DFT results

ωB97X-D3(BJ) run on gas-phase ligand exchange Rh(acac)(cod) + AlH(CH3)2 → RhH(cod) + Al(acac)(CH3)2, acac: acetylacetonate, cod: 1,5-cyclooctadiene finished: Rh-O distance (reacting bond in the first reactant) = 2.05 Å, Rh-O Mayer bond order (reacting bond in the first reactant) = 0.70, Hirshfeld charge on the Rh in the first reactant = 0.34 e, Al-H distance (reacting bond in the second reactant) = 1.59 Å, Al-H Mayer bond order (reacting bond in the second reactant) = 0.94, Hirshfeld charge on the Al in the second reactant = 0.55 e